First-principles data

β-FeP4 (space group C2/c), at 600 K; r2SCAN; 50% thermal conductivity accumulation frequency at 100 nm grain size: 157 cm⁻¹; 90% thermal conductivity accumulation frequency at 100 nm grain size: 273 cm⁻¹
monoclinic NbSe3 (space group No. 11), at 600 K; r2SCAN+rVV10; 50% thermal conductivity accumulation frequency at 100 nm grain size: 52 cm⁻¹; 90% thermal conductivity accumulation frequency at 100 nm grain size: 159 cm⁻¹
triclinic V9S8 (space group No. 1), at 600 K; r2SCAN; 50% thermal conductivity accumulation frequency at 100 nm grain size: 73 cm⁻¹; 90% thermal conductivity accumulation frequency at 100 nm grain size: 143 cm⁻¹
rhombohedral Sc6TeO12 (space group No. 148), at 300 K; r2SCAN; 50% thermal conductivity accumulation frequency at 100 nm grain size: 95 cm⁻¹; 90% thermal conductivity accumulation frequency at 100 nm grain size: 304 cm⁻¹